Simulation summary

compound, case, method, remark, "r(Si-Si), bond formed, in the product geometry [angstrom]", "H–Si distance for the bond formed in the reaction, in the product [angstrom]"
adsorbate-free Si(001)-(2×1), "reaction SiH4(g) → SiH3* + H* (dissociative adsorption) at neighbouring atoms of two dimers in one row (bare Si and bare Si), 2.36 nm² surface cell", r2SCAN+rVV10, "a state with two lone dangling bonds may have a lower, spin-polarized form", 2.34, 1.49